Computed values

An In atom (bonded to 4 O and 1 H; to 5 O without the defect; 1.91 Å from the defect) at an O vacancy holding one H (charge +1; as H on metal; the missing O was bonded to 1 In, 2 Ga and 1 Zn; nearest metals Zn at 2.0 Å, Ga at 2.2 Å, In at 2.3 Å, Zn at 3.3 Å and Ga at 3.4 Å) in non-crystalline InGaZnO4 was studied in r2SCAN (remark: such values missed their lab check, which had only other elements; a learned potential made the glass; includes a lasting rearrangement of the glass), where its ¹¹⁵In quadrupolar coupling constant C_Q equals 132 MHz and its quadrupolar asymmetry equals 0.57.
Within a mean-field microkinetic model on rev-vdW-DF2 (worse than guessing on published processes), the Co/Si-terminated CoSi(100) surface dosed with Co(acac)3 and then Si3H8 during thermal ALD of CoSi (doses: 10 Pa for 2 s then 100 Pa for 10 s, with 5 s purges, acac: acetylacetonate) (remark: this model missed its lab check; the model has no sink for the precursor's carbon, so any that stays limits growth; no growth of CoSi, with solid SiC favoured; that may be false, as this functional puts deposition too far uphill) is found to have a net Co growth per cycle at 300 °C of 0.00 atoms/nm² and a net Si growth per cycle at 300 °C of 0.00 atoms/nm².
The reaction Si-Si + H2 → Si-H + H-Si of one molecule with one Si-Si bond in hydrogenated a-Si containing 10 atomic percent hydrogen (represented by H12Si108) (at one 2.33 Å bond picked as typical, with the attacked Si bonded to 4 Si, and the leaving Si to 4 Si at angles of 89°, 111° and 134° to the bond, in the product) was studied in r²SCAN+rVV10 (remark: a learned potential made the glass), where its QTAIM charge of the attacked Si center equals 0.73 e, its AIM charge on the departing silicon atom equals 0.59 e, its net atomic charge of the molecule's attacking H from Bader analysis equals -0.64 e and its Bader charge q(H) of the transferred atom equals -0.68 e.
Within r2SCAN, an O atom (bonded to 2 In and 1 Zn; to 3 In and 1 Zn without the defect; 3.06 Å from the defect) at interstitial H (charge -1; as a hydroxyl; nearest metals Zn at 2.5 Å, Zn at 2.6 Å, In at 2.6 Å, In at 2.6 Å and In at 2.8 Å) in a-InZnO (In:Zn = 2:1) (remark: not checked against measurements; a learned potential made the glass; it may ionize in a larger cell; metals trap two of the electrons, and in HSE06 such forms are almost never as stable as charge +1; includes a lasting rearrangement of the glass; without the cell's charged background, about 0.2 eV higher per unit of positive charge; with the core hole its sign may differ) is found to have an O 1s XPS binding energy shift (initial-state approximation) referenced to the mean of all O sites in the defect-free film of -0.03 eV and an initial-state chemical shift of the O 1s XPS binding energy from the same atom's defect-free value of -0.75 eV.
Within r²SCAN on r²SCAN+rVV10 geometries, one Ar atom in bond-switching model of amorphous SiO2 at normal density (remark: not checked against measurements; the glass is a bond-switching model) is found to have a ΔE_sol (free gas → lowest-energy site, negative if exothermic, median over 5 cells) of -0.07 eV.
Within r²SCAN+rVV10, the reaction Si-O + NH3 → Si-NH2 + H-O of one molecule with one Si-O bond in glassy Al2SiO5 (at one 1.6 Å bond picked for a low product, with the attacked Si bonded to 4 O, and the leaving O to 1 Si and 1 Al at an angle of 156° to the bond, in the product) (remark: a learned potential made the glass; other bonds change too) is found to have a Si···O separation of the attacked centre and the leaving atom of 3.22 Å, a Si(attacked)–N(molecule) distance of 1.80 Å, a distance between the N of the molecule and the transferred H of 2.46 Å and a separation between the departing oxygen and the hydrogen being transferred of 0.98 Å.
An O atom (bonded to 2 In and 1 Ga; 3.16 Å from the defect) at an O vacancy holding one H (charge -1; as H on metal; the missing O was bonded to 3 In; nearest metals Ga at 1.6 Å, In at 2.1 Å, In at 2.1 Å, In at 2.2 Å and In at 3.9 Å) in amorphous InGaZnO_x (In/Ga/Zn molar ratio 10/1/1) was studied in r2SCAN (remark: not checked against measurements; a learned potential made the glass; it may ionize in a larger cell; metals trap two of the electrons, and in HSE06 such forms are almost never as stable as charge +1; without the cell's charged background, about 0.2 eV higher per unit of positive charge; with the core hole its sign may differ), where its O 1s XPS binding energy shift (initial-state approximation) referenced to the mean of all O sites in the defect-free film equals 0.40 eV and its initial-state chemical shift of the O 1s XPS binding energy from the same atom's defect-free value equals -0.10 eV.
Within HSE06, B32 GaLi (r²SCAN geometry) is found to have a product of bulk resistivity and electron mean free path, ρ₀λ, for constant mean free path of 84.6 ×10⁻¹⁶ Ω m².
Within RPBE//r²SCAN+rVV10, the reaction N(surface) + 3 HCl(g) → 3 Cl(surface) + NH3(g) on initially bare GaN(10-10) with 2.0 N per nm² removed and 3 Cl put in place of each (surface area of 0.99 nm² per cell) (remark: not checked against measurements) is found to have a mean ΔE_rxn from zero up to this coverage of -3.16 eV and an interval-averaged reaction energy (coverage from 1.0/nm² to the current coverage) of -2.84 eV.
Within PBEsol, V_N-mediated As_N diffusion in cubic zirconium nitride (path: the lowest for long-range travel) (remark: a rival form or path lies close; not checked against measurements) is found to have a lowest principal component of the activation elastic dipole tensor, transition state minus the orientation average of the ground state (positive if the crystal expands) of -14.8 eV, a ΔP2 (ΔP1 ≤ ΔP2 ≤ ΔP3), principal values of the saddle-point elastic dipole minus the orientation-averaged ground-state dipole, positive = expansive of 2.1 eV and a maximum eigenvalue of the elastic dipole difference P_saddle − ⟨Pgs⟩, with ⟨ ⟩ the average over orientations (positive = expansive) of 31.7 eV.
Within ωB97M-V/SMD//B3LYP-D4, the first transition state in the aqueous cleavage of the Ge-O bond of GeH2(SiH3)-OH (a cluster model of SiGe) by H2O2 (keeping its O-O bond) (3 further explicit waters, etchant at 1 mol/L, associative path; at this point: Ge-O forms and 2 H transfers) is found to have a bond order (Wiberg) of the Ge–O linkage to the departing fragment of 0.49, a charge of the central Ge in Knizia's intrinsic atomic orbital scheme of 0.63 e, an IAO charge q(O) of the leaving atom of -0.90 e and a Wiberg index for the partially formed Ge-O bond of 0.33.
Within optB88-vdW//rev-vdW-DF2, the reaction AlI4* → AlI3* + I* on Al-terminated Al3Ta(110) (remark: the same calculation in rev-vdW-DF2 missed its lab check; a bond is so stretched that an adsorbate may be little more than its pieces) is found to have an activation energy from the adsorbed reactant of 0.02 eV.